We ran HSE06 on a Si dangling bond (backed by two N and one O) with added Br near the interface of Si4O5N2 on Si(001) (1.9 Å into the amorphous Si4O5N2 from interface 1) (remark: one site in one model; the site was built around H, so may be tight; a lower structure may be missing; not checked against measurements) and found that its passivation reaction energy (negative if exothermic) exchanging atoms with Br2 molecules (Fermi level at mid-gap of Si) is -1.86 eV and its passivation reaction energy (negative if exothermic) from HBr, releasing 1/2 H2 (Fermi level at mid-gap of Si) is -1.31 eV.